With rev-vdW-DF2, we obtain for *HCO → *CH + *O on t-WSi₂(112) (tetragonal phase, Si-terminated) a breaking C-O bond distance at the TS of 2.07 angstrom, an abs(ν_imag) at the TS, rigid slab of 304 cm^-1, a net charge on the adsorbate at the saddle point (Bader partitioning) of -2.26 e and a ΔZPE‡ (forward) of -0.06 eV.